Computed values

Crystal & System & Theory & Remark & Fluorine binding energy with respect to interstitial F 7.0 Å into amorphous InGaZnO$_4$ (positive = bound), Fermi level at the valence-band maximum of amorphous InGaZnO$_4$ [eV] & Binding energy versus interstitial F 7.0 Å into amorphous InGaZnO$_4$, positive if bound, E$_F$ at the center of the a-InGaZnO$_4$ band gap [eV] & E$_b$(F) referenced to F interstitial 7.0 Å inside a-InGaZnO$_4$, bound > 0, E$_F$ = E$_C$ of a-InGaZnO$_4$ [eV] \\
\hline
Sn_Ga accompanied by added F near the interface of an a-SiO$_2$ layer on a-InGaZnO$_4$ (model #2) & 3.9 Å deep in a-InGaZnO$_4$, measured from interface 1 & HSE06 hybrid DFT & one site in one model; not checked against measurements & -3.20 & -0.12 & -0.12 \\